Sc2CuSb4 (space group P-4m2) was studied in DFT (r2SCAN), where its mean interband ε2 from 800 to 2500 nm equals 23.
Nb2CTeSe (space group P3m1) was studied in r²SCAN+rVV10, where its mean interband ε2 from 800 to 2500 nm equals 30.
Hf4ZnPN2 (space group P-6m2) was studied in DFT (r2SCAN), where its mean interband ε2 from 800 to 2500 nm equals 37.
CaZn2Al5 (space group Immm) was studied in DFT (r2SCAN), where its mean interband ε2 from 800 to 2500 nm equals 58.
Pt3Au (space group R-3m) was studied in DFT (r2SCAN), where its mean interband ε2 from 800 to 2500 nm equals 53.
Within DFT (r2SCAN), ScCu4Zn2Al (space group R-3m) is found to have a mean interband ε2 from 800 to 2500 nm of 36.
Within DFT (r2SCAN), HfPd6Au2 (space group P4_2/mnm) is found to have a mean interband ε2 from 800 to 2500 nm of 28.
CaNiSb (space group I41md) was studied in DFT (r2SCAN), where its mean interband ε2 from 800 to 2500 nm equals 16.
Within DFT (r2SCAN), HfNiCuAl (space group P6_3mc) is found to have a mean interband ε2 from 800 to 2500 nm of 27.
Within DFT (r2SCAN), CaRu2Ge2 (space group Fddd) is found to have a mean interband ε2 from 800 to 2500 nm of 21.
Within DFT (r2SCAN), Y2RhPtSi4 (space group Amm2) is found to have a mean interband ε2 from 800 to 2500 nm of 27.
Within DFT (r2SCAN), FeIr4Ga3 (space group P4/mmm) is found to have a mean interband ε2 from 800 to 2500 nm of 22.